Computed values

r2SCAN meta-GGA gives Ag2Au7Ga2 in Immm a resistivity times mean free path along worst axis of 16.9 ×10⁻¹⁶ Ω m².